Simulation summary

compound & symmetry & case & theory & result \\
\hline
UAuGa5 & #123 & - & r²SCAN & enthalpy of formation -0.29 eV/atom \\
AgMg3Al4(HPO4)4(PO4)4·8H2O & #1 & - & r²SCAN & density 2.59 g/cc; energy above the convex hull of competing phases 19 meV per atom; cohesive energy (E_coh) 4.79 eV/atom \\
ZrSn2F8 & #12 & - & r2SCAN+rVV10 & atomic volume 16.7 Å³/atom \\
LaAgO2 & #166 & - & HSE & calculated smallest direct gap 4.28 eV \\
MgCdZn2Te4 & I-42m & neutral Zn vacancy, Zn-rich & r²SCAN & ΔE_f 2.99 eV \\
NaFeSnO4 & Pmc21 & - & r2SCAN+U & incompressibility 139 GPa \\
AgRuF7 & #14 & - & HSE & calculated smallest direct gap 2.67 eV; calculated band gap including spin-orbit coupling 2.64 eV \\
LaAuS2 & Pnnm & - & r²SCAN & enthalpy of formation -1.60 eV/atom \\
Gd12Ta3SbO28 & #12 & - & r²SCAN & density 8.32 g/cc; energy above the convex hull of competing phases 12 meV per atom; cohesive energy (E_coh) 7.01 eV/atom \\
BaBi2O6 & #162 & - & HSE & enthalpy of formation -1.32 eV/atom \\
AgZnGaS3 & #8 & - & HSE06+D3 & calculated smallest direct gap 2.08 eV; calculated band gap including spin-orbit coupling 2.02 eV; density 4.62 g/cc; energy above the convex hull of competing phases 22 meV per atom \\
NaY(SO4)2 (sodium yttrium double sulfate) & #12 & - & r2SCAN+rVV10 & total magnetic moment per atom 0.00 Bohr magnetons per atom \\
IrTe2 & P-3m1 & along: 0 0 1 & rev-vdW-DF2 & ideal tensile strength 3.6 GPa; critical tensile strain ε_c at peak stress 16 % \\
NaCaTa2O6 & Cmmm & - & r²SCAN & atomic volume 12.1 Å³/atom \\
SnAs2 & #205 & - & r2SCAN+rVV10 & orientationally averaged coefficient of linear thermal expansion α_L at 300 K from fully quasiharmonic r²SCAN calculations 13.0 ×10⁻⁶ K⁻¹; percentage of the positive CTE contribution offset by negative-Grüneisen modes at 300 K (r2SCAN) 0.00 % \\
La5N4F & #71 & (001)-oriented surface & r²SCAN & vacuum work function 2.10 eV \\